Simulation summary

Q: What does r²SCAN+rVV10 give for the reaction O-H* + O-SiMe2(NMe2)* → (O)2SiMe2* + HNMe2 (later ligand exchange; following O-H* + SiMe2(NMe2)2 → O-SiMe2(NMe2)* + HNMe2; the grafted Si is bonded to one O of the surface) on a-SiO₂ with 4.1 OH/nm² (1.45 nm² slab cell) (remark: one patch of a glass that a learned potential made)?
A: The H-N distance at the transition state (a bond that the reaction forms) is 1.02 Å, the Si-O distance at the transition state (a bond that the reaction forms) is 2.33 Å, the O-H distance at the transition state (a bond that the reaction breaks) is 1.99 Å, the Si-N distance at the transition state (a bond that the reaction breaks) is 1.93 Å and the lower bound on the transition state's imaginary frequency is 121 cm-1.